First-principles data

With DFT-r2SCAN, we obtain for an O atom (bonded to 3 Ga and 1 Zn; 3.82 Å from the defect) at interstitial H (charge +1; as a hydroxyl; nearest metals Ga at 2.4 Å, Zn at 2.8 Å, In at 2.8 Å, In at 3.4 Å and In at 3.5 Å) in amorphous InGaZnO_x (In/Ga/Zn molar ratio 2/3/1) (remark: such values missed their lab check; a learned potential made the glass) a quadrupole coupling C_Q of ¹⁷O of -2.13 MHz and a field-gradient asymmetry η of 0.74.